Simulation summary

We ran r²SCAN+rVV10 on BaRhBi2 in Cmcm and found that its Ba 5p PDOS per atom integrated over occupied states is 6.0, its centre of gravity of the occupied Ba 5p states with respect to the Fermi energy is -13.88 eV, its Rh 4d PDOS per atom integrated over occupied states is 8.6, its centre of gravity of the occupied Rh 4d states with respect to the Fermi energy is -2.18 eV, its Bi 6s PDOS per atom integrated over occupied states is 1.8 and its centre of gravity of the occupied Bi 6s states with respect to the Fermi energy is -11.04 eV.
When Rb2U2O7 in P21/c is calculated with DFT (r2SCAN), the O 2p PDOS per atom integrated over occupied states is 4.5 and the VBM-referenced center of mass of the occupied O 2p partial DOS is -2.35 eV.
We ran DFT (r2SCAN) on Ca3YSn12 in P4/mmm and found that its Y 4d PDOS per atom integrated over occupied states is 2.2, its centre of gravity of the occupied Y 4d states with respect to the Fermi energy is -2.88 eV, its Sn 5s PDOS per atom integrated over occupied states is 1.6, its centre of gravity of the occupied Sn 5s states with respect to the Fermi energy is -7.00 eV, its Sn 5p PDOS per atom integrated over occupied states is 2.7 and its centre of gravity of the occupied Sn 5p states with respect to the Fermi energy is -3.03 eV.
When FeAgZn4 in P4/mmm is calculated with DFT (r2SCAN), the Fe 3d PDOS per atom integrated over occupied states is 6.8, the centre of gravity of the occupied Fe 3d states with respect to the Fermi energy is -2.94 eV, the Ag 4d PDOS per atom integrated over occupied states is 9.9, the centre of gravity of the occupied Ag 4d states with respect to the Fermi energy is -5.51 eV, the Zn 3d PDOS per atom integrated over occupied states is 10 and the centre of gravity of the occupied Zn 3d states with respect to the Fermi energy is -7.87 eV.
We ran DFT (r2SCAN) on Ti12CoIn3 in P4/mmm and found that its Ti 3d PDOS per atom integrated over occupied states is 2.9, its centre of gravity of the occupied Ti 3d states with respect to the Fermi energy is -1.51 eV, its Co 3d PDOS per atom integrated over occupied states is 7.7, its centre of gravity of the occupied Co 3d states with respect to the Fermi energy is -2.59 eV, its In 5s PDOS per atom integrated over occupied states is 1.2 and its centre of gravity of the occupied In 5s states with respect to the Fermi energy is -6.37 eV.
When LaRuSi in P4/nmm is calculated with DFT (r2SCAN), the La 5d PDOS per atom integrated over occupied states is 2.2, the centre of gravity of the occupied La 5d states with respect to the Fermi energy is -1.96 eV, the La 4f PDOS per atom integrated over occupied states is 0.2, the centre of gravity of the occupied La 4f states with respect to the Fermi energy is -1.78 eV, the Ru 4d PDOS per atom integrated over occupied states is 7.4 and the centre of gravity of the occupied Ru 4d states with respect to the Fermi energy is -2.53 eV.
When Zr2Cu3Al in P63/mmc is calculated with DFT (r2SCAN), the Zr 4d PDOS per atom integrated over occupied states is 3.2, the centre of gravity of the occupied Zr 4d states with respect to the Fermi energy is -1.73 eV, the Cu 3d PDOS per atom integrated over occupied states is 9.7, the centre of gravity of the occupied Cu 3d states with respect to the Fermi energy is -3.22 eV, the Al 3p PDOS per atom integrated over occupied states is 2.8 and the centre of gravity of the occupied Al 3p states with respect to the Fermi energy is -2.74 eV.
When Sr6In2P in P21/c is calculated with DFT (r2SCAN), the In 5s PDOS per atom integrated over occupied states is 1.7, the centre of gravity of the occupied In 5s states with respect to the Fermi energy is -5.03 eV, the In 5p PDOS per atom integrated over occupied states is 3.3, the centre of gravity of the occupied In 5p states with respect to the Fermi energy is -0.86 eV, the P 3p PDOS per atom integrated over occupied states is 5.0 and the centre of gravity of the occupied P 3p states with respect to the Fermi energy is -2.28 eV.
We ran DFT (r2SCAN) on Ca3NpN4 in I4/mmm and found that its Np 6d PDOS per atom integrated over occupied states is 2.1, its VBM-referenced center of mass of the occupied Np 6d partial DOS is -2.47 eV, its Np 5f PDOS per atom integrated over occupied states is 3.9, its VBM-referenced center of mass of the occupied Np 5f partial DOS is -0.94 eV, its N 2p PDOS per atom integrated over occupied states is 4.3 and its VBM-referenced center of mass of the occupied N 2p partial DOS is -1.60 eV.
When ScRhAl in Imma is calculated with DFT (r2SCAN), the Sc 3d PDOS per atom integrated over occupied states is 1.7, the centre of gravity of the occupied Sc 3d states with respect to the Fermi energy is -2.04 eV, the Rh 4d PDOS per atom integrated over occupied states is 8.4, the centre of gravity of the occupied Rh 4d states with respect to the Fermi energy is -2.78 eV, the Al 3p PDOS per atom integrated over occupied states is 2.4 and the centre of gravity of the occupied Al 3p states with respect to the Fermi energy is -3.15 eV.
When La2Ni5Cu5 in Pmmm is calculated with DFT (r2SCAN), the Cu 3d PDOS per atom integrated over occupied states is 9.7 and the centre of gravity of the occupied Cu 3d states with respect to the Fermi energy is -3.17 eV.
When ScHfGaGe3 in Amm2 is calculated with DFT (r2SCAN), the Sc 3d PDOS per atom integrated over occupied states is 2.0, the centre of gravity of the occupied Sc 3d states with respect to the Fermi energy is -1.95 eV, the Hf 5d PDOS per atom integrated over occupied states is 3.2, the centre of gravity of the occupied Hf 5d states with respect to the Fermi energy is -2.65 eV, the Ga 4s PDOS per atom integrated over occupied states is 1.1 and the centre of gravity of the occupied Ga 4s states with respect to the Fermi energy is -6.18 eV.
When CaYMg2Au4 in P4/mmm is calculated with DFT (r2SCAN), the Y 4d PDOS per atom integrated over occupied states is 2.5, the centre of gravity of the occupied Y 4d states with respect to the Fermi energy is -2.81 eV, the Au 5d PDOS per atom integrated over occupied states is 9.8 and the centre of gravity of the occupied Au 5d states with respect to the Fermi energy is -4.81 eV.
We ran DFT (r2SCAN) on LaPtP in I41md and found that its La 5d PDOS per atom integrated over occupied states is 2.0, its centre of gravity of the occupied La 5d states with respect to the Fermi energy is -3.12 eV, its La 4f PDOS per atom integrated over occupied states is 0.2, its centre of gravity of the occupied La 4f states with respect to the Fermi energy is -2.28 eV, its Pt 5d PDOS per atom integrated over occupied states is 8.9 and its centre of gravity of the occupied Pt 5d states with respect to the Fermi energy is -3.90 eV.
When BiSc6Se2S3 in C2/m is calculated with DFT (r2SCAN), the Bi 6s PDOS per atom integrated over occupied states is 1.6, the centre of gravity of the occupied Bi 6s states with respect to the Fermi energy is -11.54 eV, the Bi 6p PDOS per atom integrated over occupied states is 3.9, the centre of gravity of the occupied Bi 6p states with respect to the Fermi energy is -2.78 eV, the Sc 3d PDOS per atom integrated over occupied states is 2.0 and the centre of gravity of the occupied Sc 3d states with respect to the Fermi energy is -3.13 eV.
When CsAcS2 in R-3m is calculated with r²SCAN+rVV10, the Cs 5p PDOS per atom integrated over occupied states is 5.9, the VBM-referenced center of mass of the occupied Cs 5p partial DOS is -7.41 eV, the Ac 6d PDOS per atom integrated over occupied states is 1.7, the Ac 5f PDOS per atom integrated over occupied states is 0.5, the VBM-referenced center of mass of the occupied Ac 5f partial DOS is -1.74 eV and the S 3p PDOS per atom integrated over occupied states is 4.9.